DFT results

According to r²SCAN+U+rVV10, Mo3Cl7 in C2/m has a magnetic moment per atom of 0.00 μB per atom.
At the r²SCAN+rVV10 level, V2SrF12 in P-4m2 shows a calculated Eg of 3.30 eV.